First-principles data

Crystal  Symmetry  System  Method  Theoretical band gap [eV]
Ba2CuAgCd2S5  Cm, no. 8  +0.75% isotropic strain within the (001) plane  DFT (PBEsol)  1.00
VGeS4  I41md  -  HSE12s  0.00
SrSnNb2O8  C2/m, no. 12  -  HSE12s  6.10
Li4HF3  Pm-3m, no. 221  -  SCAN  7.77